Computed values

formula & space group & functional & average DOS within approximately ±0.4 eV of the Fermi level [states/eV per atom] \\
\hline
TaTi3N4 & P-3m1 & optB88-vdW & 0.604 \\